Computed values

In2B2As3Sb (Cm, No. 8), neutral point defect V_In (next to 2 As and 2 Sb), supercell size: 48 atoms by DFT-r2SCAN => density of states within about 0.4 eV of the Fermi level 0.067 states/eV per atom
r-BN, neutral point defect B_i, supercell size: 50 atoms by DFT (LDA) => net spin moment of the cell 1 μB, largest spin moment on one atom 0.226 μB
Sr3CaO4 (Pm-3m, No. 221), neutral point defect V_O (next to 2 Ca and 4 Sr), 32-atom simulation cell, with respect to the elemental phases by SevenNet-l3i5+D3(BJ) (machine-learned potential) => formation energy 7.02 eV
Y2Pt2In3 (C2/m), (001) surface, 20.3 Å film by DFT-r2SCAN => density of states within about 0.2 eV of the Fermi level 0.598 states/eV per atom
AgCuHgSnS4 (I-4, No. 82), point defect In_Sn, 1 out of 4 by DFT-HSE06 (remark: doubtful: it includes the strain energy of another functional's geometry) => substitution energy 0.30 eV
GaAl3P2As2 (Amm2, No. 38) by vdW-DF3-opt2 => calculated band gap 1.23 eV
Au3Ag7In2 (P2/m, No. 10), point defect Sn_In, 1 out of 4 by DFT-HSE06 => substitution energy 0.18 eV
TaW2Mo (Immm, No. 71) by DFT-HSE06 => calculated band gap 0.00 eV
Cu7Zn2Ga2(010) slab (Imm2, No. 44), 5.4 Å thick by DFT-r2SCAN (remark: doubtful) => density of states within about 0.2 eV of the Fermi level 0.397 states/eV per atom
CaLaAgTe3(010) slab (P21/m, No. 11), 8.7 Å thick by HLE16 => ionization energy 6.14 eV
WMo4S4Se6 (Cm) by HSE06+D3(BJ) => calculated smallest direct gap 1.986 eV
SrH2S2 (P-3m1), sheet, 1 layer by r2SCAN+D4 => electron affinity 0.95 eV